First-principles data

Crystal & Space group & Case & Functional & Remark & Result \\
\hline
Sn$_{0.233}$Y$_{0.767}$Te & Fm$\bar{3}$m, #225 & substitutionally disordered alloy & r²SCAN+rVV10 & The cell didn't keep the structure that is given, since its atoms moved up to 1.5 Å from their sites, so its values are those of a distorted form & V/N 30.7 Å³/atom \\
orthorhombic magnesium vanadium nitride (Mg$_{2}$VN$_{3}$) & Cmc2$_{1}$, #36 & Dy incorporated on the Mg sublattice (Dy$_{Mg}$) & r²SCAN with HSE06 band edges & further charges may be stable & number of unpaired non-4f electrons (q = +1) 0.00; number of unpaired non-4f electrons (q = 0) 1 \\
tetragonal La$_{4}$GeSe$_{3}$ & I4/mmm, #139 & (101) slab, a half-occupied layer of LaSe termination above LaSe and LaGe & r²SCAN+rVV10 & - & outward relaxation of surface Se atoms relative to the slab center 0.07 Å; outward relaxation of surface La atoms relative to the slab center -0.21 Å \\
triclinic barium vanadium oxide (BaV$_{8}$O$_{16}$) & P$\bar{1}$, #2 & - & r²SCAN & - & formation enthalpy -2.76 eV per atom \\
monoclinic intermetallic FeCoSn$_{2}$ & P2/m, #10 & (100) slab, a half-occupied layer of FeCo termination above 3 Sn & r²SCAN & - & site-projected magnetic moment of the outermost Fe atoms 2.92 μ_B; site-projected magnetic moment of the outermost Co atoms 1.78 μ_B \\
Ag2HgSnTe2Se2 & C2 & (001) surface, ending in half a plane of Hg over Te, from the bulk band edges & r²SCAN+rVV10 & - & E$_{vac}$ − E$_{CBM}$ 5.01 eV \\
tetragonal Ga$_{3}$CuAs$_{2}$Te$_{2}$ & P$\bar{4}$m2, #115 & (114) slab, Ga3CuAs2Te2 termination above Ga3CuAs2Te2 & r²SCAN+rVV10 & - & directionally averaged tensile surface stress 0.6 N/m \\
monoclinic HfO2 & P21/c & In on Hf's site next to Sn on Hf's site & r²SCAN & - & (-1/-3) thermodynamic transition level above the valence band edge 3.96 eV \\
monoclinic ZrO$_{2}$ & P2$_{1}$/c, #14 & defect pair of Ti incorporated on the Zr sublattice and Si incorporated on the Zr sublattice (Ti$_{Zr}$–Si$_{Zr}$) & PBE0 & - & (+1/0) thermodynamic transition level above the valence band edge 1.20 eV; (0/-1) thermodynamic transition level above the valence band edge 4.00 eV \\
UAu2Al & Pnma & (100) surface, ending in U over Al & r²SCAN & - & surface formation energy 1.29 J/m² \\
rhombohedral Ag$_{2}$TeBr$_{6}$ & R$\bar{3}$, #148 & - & r²SCAN+rVV10 & - & energy above the convex hull 3 meV atom⁻¹; cohesive energy of the solid 2.38 eV per atom; density 5.23 g/cm³; formation energy per atom including spin-orbit coupling -0.404 eV per atom \\
monoclinic LiH$_{2}$PO$_{2}$ & C2/m, #12 & - & r²SCAN+rVV10 & - & centre-to-centre layer separation in the crystal 5.91 Å; shortest interlayer contact 2.44 Å \\
TlVO(SO4)2 & P212121 & Cr on V's site & DD-RSH-CAM & further charges may be stable & (0/-1) thermodynamic transition level above the valence band edge 3.59 eV; (0/-1) thermodynamic transition level below the conduction band edge 0.65 eV \\
monoclinic calcium gallium oxide (CaGa$_{4}$O$_{7}$) & C2/c, #15 & (100) slab, a half-occupied layer of CaO termination above 2 O, from the bulk band edges & r²SCAN & - & IP 6.38 eV \\
olivine-type Mg$_{2}$SiS$_{4}$ & Pnma, #62 & Al incorporated on the Si sublattice (Al$_{Si}$) & r²SCAN with HSE06 band edges & further charges may be stable & number of unpaired electrons in the 0 charge state 1; number of unpaired electrons in the -1 charge state 0.00 \\
wurtzite InSb & P6$_{3}$mc, #186 & Sn incorporated on the In sublattice (Sn$_{In}$) & HSE06 & - & (+1/0) thermodynamic transition level above the valence band edge 0.37 eV; (+1/0) thermodynamic transition level below the conduction band edge 0.00 eV \\
orthorhombic magnesium molybdenum nitride (Mg$_{3}$MoN$_{4}$) & Pmn2$_{1}$, #31 & Fe incorporated on the Mg sublattice (Fe$_{Mg}$), 4b position, fractional coordinates 0.25, 0.33, 0.5, equilibrated with the material's decomposition products & r²SCAN with HSE06 band edges & - & formation energy ΔE$_{f}$ with the Fermi level at the center of the bandgap 1.38 eV \\
hexagonal magnesium molybdenum oxide (Mg$_{2}$Mo$_{3}$O$_{8}$) & P6$_{3}$mc, #186 & interstitial H (H$_{i}$) & r²SCAN with HSE06 band edges & - & (+1/0) thermodynamic transition level above the valence band edge 1.73 eV; (+1/0) thermodynamic transition level below the conduction band edge 1.25 eV; (0/-1) thermodynamic transition level above the valence band edge 2.64 eV; (0/-1) thermodynamic transition level below the conduction band edge 0.35 eV \\
cubic indium sulfide (In$_{5}$S$_{8}$) & F$\bar{4}$3m, #216 & (331) slab, a half-occupied layer of S termination above In & r²SCAN & - & WF 5.60 eV \\
La0.5Y0.5PtAl & Pnma & random alloy & r²SCAN & - & V/N 20.7 Å³/atom \\
chalcopyrite AlGaAs$_{2}$ & I$\bar{4}$2d, #122 & (110) slab, AlGaAs2 termination above AlGaAs2, from the bulk band edges & r²SCAN & - & IP 5.37 eV \\
benitoite-type BaSi$_{4}$O$_{9}$ & - & Ba vacancy hopping, ion charge: 2, path: the easiest that leads in all three directions & r²SCAN on a learned potential's paths & - & E$_{m}$ (3D) 4.17 eV \\
alpha-Cu$_{2}$BaSe$_{2}$ & - & Cu vacancy (V$_{Cu}$), 4c position, (x, y, z) = (0.06, 0.25, 0.89), growth chemical potentials minimizing the defect's E$_{form}$ & r²SCAN with HSE06 band edges & - & defect formation energy ΔH$_{D}$,q (q = 0, E$_{F}$ = E$_{V}$) 0.41 eV; defect formation energy ΔH$_{D}$,q (q = -1, E$_{F}$ = E$_{V}$) 0.43 eV \\
cubic copper silicide (Cu$_{3}$Si) & Pm$\bar{3}$m, #221 & (110) slab, a half-occupied layer of CuSi termination above 2 Cu & r²SCAN & - & directionally averaged tensile surface stress 2.5 N/m \\
orthorhombic intermetallic CaGa & Cmcm, #63 & (001) slab, CaGa termination above CaGa & r²SCAN & - & outward relaxation of surface Ca atoms relative to the slab center 0.08 Å; outward relaxation of surface Ga atoms relative to the slab center -0.07 Å \\
monoclinic Ag$_{2}$SO$_{3}$ & P2$_{1}$/c, #14 & excess electron self-trapped as a small polaron & r²SCAN & the carrier may be free & energy gain of the trapped state over the delocalized state 0.56 eV; trap level below the conduction band edge 1.38 eV; energy cost of the lattice distortion 0.82 eV; hopping barrier 0.56 eV \\
Cu2GaAlTe4 & I-4 & (101) surface, ending in Te over Al, from the bulk band edges & r²SCAN+rVV10 & - & IP 4.93 eV \\
BaMo0.65W0.35O4 & I41/a & random alloy & r²SCAN & - & mean Mo–O NN distance 1.77 Å; mean W–O NN distance 1.78 Å \\
monoclinic ErO(OH) & P2$_{1}$/m, no. 11 & (10$\bar{1}$) surface plane, outermost layer H, subsurface O, from the bulk band edges & HSE06 & 4f levels left out & E$_{vac}$ − E$_{CBM}$ 0.78 eV \\
monoclinic magnesium scandium nitride (MgSc$_{5}$N$_{6}$) & C2/m, #12 & (131) slab, MgSc$_{5}$N$_{6}$ termination above MgSc$_{5}$N$_{6}$ & r²SCAN & - & directionally averaged tensile surface stress 3.4 N/m \\
4H-SiC & - & defect pair of a Si-on-C antisite and N incorporated on the C sublattice (Si$_{C}$–N$_{C}$) & r²SCAN & - & complex binding energy for (N$_{C}$-Si$_{C}$)$^{•}$ from N$_{C}^{•}$ + Si$_{C}^{×}$ (energy released on pairing) 0.04 eV \\
orthorhombic sodium rhodium zirconium oxide (NaRhZrO$_{4}$) & Imma, #74 & Rh vacancy (V$_{Rh}$) & HSE06 & - & (-2/-3) thermodynamic transition level above the valence band edge 1.27 eV; (-2/-3) thermodynamic transition level below the conduction band edge 1.81 eV \\